DFT results

With rev-vdW-DF2, we obtain for Pb2HgS2Cl2 (C2/m) a formation energy per atom of -0.7 eV per atom.
With PBEsol, we obtain for Ag2ZnGeSe2Te2 (C2) a formation energy per atom of -0.2 eV per atom.
With LDA, we obtain for MgGeF6 (P-31c) (remark: doubtful: it includes the strain energy of another functional's geometry) a formation energy per atom of -3.2 eV per atom.
With PBEsol, we obtain for KTlMnSnI6 (R3) a formation energy per atom of -0.8 eV per atom.
Calculations on Y4P3Bi (Cmmm) with MS-PBEl (remark: doubtful: it includes the strain energy of another functional's geometry) yield a formation energy per atom of -1.5 eV per atom.
Calculations on HgSnGePAs (Pm) with r2SCAN+rVV10 yield a formation energy per atom of 0.0 eV per atom.
With HSE06, we obtain for In6AlAs6Sb (R3m) (remark: doubtful: it includes the strain energy of another functional's geometry) a formation energy per atom of -0.3 eV per atom.
Calculations on AlPSe (P21/m) with MACE-MPA-0+D3(BJ) (machine-learned potential) yield a formation energy per atom of -0.5 eV per atom.